Computed values

According to DFT (r2SCAN), tristrontium tungstate (P21/c, No. 14) has a phononic thermal conductivity κph parallel to the crystallographic a axis at room temperature from the BTE at the r2SCAN level of 1.67 W/(m K), a lattice thermal conductivity along the b axis at room temperature (BTE, r2SCAN) of 1.64 W/(m K), a c-axis lattice thermal conductivity at room temperature from the Boltzmann transport equation with r2SCAN of 1.72 W/(m K), a κ-weighted median phonon MFP (r2SCAN, BTE, 300 K) of 12.9 nm, a mean κ_lat at room temperature with no phonon–isotope scattering (r2SCAN phonon BTE) of 1.72 W/(m K) and a fractional four-phonon contribution to the inverse lifetime of heat-carrying phonons at room temperature from Boltzmann transport theory at the r2SCAN level of 16.2 %.

According to r2SCAN+U, Nb6V3O11 (Cm, No. 8) has a D_calc of 6.34 g/cm3 and a formation energy ΔEcp relative to the most competing phases of 14 meV per atom.

At the DFT (r2SCAN) level, a (110)-oriented Rb3TbF6 surface (I4/mmm, No. 139) (remark: perhaps lowered by a distortion) shows a surface energy σ of 0.1 J/m².

At the SCAN level, KBa2CrMo2O9 (P-3m1) shows a magnetization M of 0.1 μB per atom.

At the r2SCAN+rVV10 level, the (001) surface of BiO2 (C2/c) shows a surface energy σ of 1.0 J/m².

According to full matrix elements in PBEsol, on HSE06's bands, chalcopyrite CuAlS2 (I-42d) (carriers: electrons) has an electron mobility calculated with full electron–phonon matrix elements of 350 cm²/Vs.

According to DFT (r2SCAN), W3O8 (Cmmm, No. 65) has a formation energy from the elements of -2.3 eV per atom. Experimentally, W3O8 (monoclinic) has a formation enthalpy of -2274 kJ/mol (298 K).

At the r2SCAN+rVV10 level, Sr2Hf2(O2)F10 (C2/m, No. 12) shows a calculated energy band gap of 4.1 eV.

According to DFT (r2SCAN), TiAlB4 (P6/mmm, No. 191) (spin-orbit: if heavy) has an electrical resistivity due to phonon scattering at room temperature in the direction of highest conductivity (r²SCAN plus any spin-orbit coupling correction) of 10.53 uOhm cm, a resistivity anisotropy ρ_max/ρ_min (r2SCAN, with any spin-orbit correction) of 1.13, a ρph(77 K) from Ziman's formula (r2SCAN, with any SOC correction) of 0.37 uOhm cm, a r2SCAN phonon-limited temperature coefficient of resistivity α at room temperature with any correction for spin-orbit coupling of 0.536 % per K, a Drude relaxation time at room temperature (r2SCAN, with any spin-orbit correction) of 15.0 fs and a Drude plasma frequency from r2SCAN, SOC-corrected where applicable of 5.35 eV.

According to HSEsol, Cu2ZnTiS4 (P-42m) has a formation energy from the elements of -0.8 eV per atom.

At the r2SCAN+rVV10 level, the (012) surface of BaTaVO6 (Pmc21) (remark: may be polar) shows a surface energy σ of 0.9 J/m².

At the DFT (r2SCAN) level, a (111)-oriented MnFeCo4GaSi surface (P4/mmm, No. 123) shows an electron work function of 4.3 eV.